Calculated properties

WMoSSe3 in Pmc21, two-dimensional (2D) nanosheet, 2 layers; r2SCAN+D3(BJ) (remark: doubtful); electron affinity: 4.32 eV
Mg2Cd3Te5 in Imm2, (100) surface, 4.6 Å film; DFT-PBEsol; electron affinity: 3.29 eV
ordered Ba0.5Sr0.5Te in R3m, (11-20) slab, 9.4 Å film; DFT-r2SCAN; electron affinity: 2.17 eV
beta-TaNO in P21/c, (110) surface, 10.5 Å film; HSE12; electron affinity: 2.95 eV
CdF2 in P42/mnm, (110) surface, 18.1 Å film; DFT-r2SCAN; electron affinity: 5.23 eV [experiment: CdF2 (fluorite, Fm-3m): electron affinity 4 eV (single crystal, photoemission yield)]
Cs2Rb2OAt2 in I4/mmm, (100) surface, 8.5 Å film; DFT-r2SCAN; electron affinity: 1.71 eV
LaTaN2O in Pmc21, (010) slab, 11.3 Å film; DFT-HSE06; electron affinity: 3.13 eV
ordered In0.8Al0.2N in Cm, (010) slab, 3.4 Å film; DFT-PBEsol (remark: doubtful: the cells may differ in a second way, such as a distortion that only some of them made, so their differences needn't come from the stated change); electron affinity: 4.11 eV
MgAgCl3 in P-31m, (10-10) surface, 17.0 Å film; DFT-r2SCAN; electron affinity: 3.93 eV
LiBi3O4At2 in Amm2, (110) surface, 7.9 Å film; DFT-PBEsol; electron affinity: 3.28 eV
scheelite calcium wolframate, (101) slab, 4.7 Å film; DFT-PBEsol; electron affinity: 2.38 eV
ScAlO3, (010) film, about 8 Å thick (on the ordered crystal's own axes), with Y for the outermost Sc; DFT (LDA); electron affinity: 1.46 eV